SbSi<sub>3</sub>/a-HfO<sub>2</sub> interface | r²SCAN with HSE06 band edges (remark: a learned potential made the glass; doubtful) | p-type Schottky barrier height 4.10 eV
PtSn<sub>2</sub> (110)/PbSe (100) | r²SCAN+rVV10 with HSE06 band edges (remark: this method failed a lab check: a barrier's change between two metals on one substrate) | p-type Schottky barrier height 0.25 eV
a-Al<sub>0.8</sub>Si<sub>0.2</sub>O<sub>1.6</sub>/GaN | r²SCAN with hybrid band edges (remark: a learned potential made the glass) | hole barrier height 1.208 eV
MnSi3 on amorphous HfO2 | r²SCAN with HSE06 band edges (remark: a learned potential made the glass; doubtful) | p-type Schottky barrier height 4.015 eV